| Formula | Symmetry | System | Functional | Mean binding energy of Li in the voids [eV per atom] | Mean voltage on filling with Li [V] | Swelling on filling with Li [%] | Li atoms taken up per formula unit | Energy above rivals once filled with Li [meV per atom] |
|---|---|---|---|---|---|---|---|---|
| tetragonal MnF4 | I-42m | element: Li | r²SCAN+U | 5.77 | 5.77 | 0.7 | 0.5 | 25 |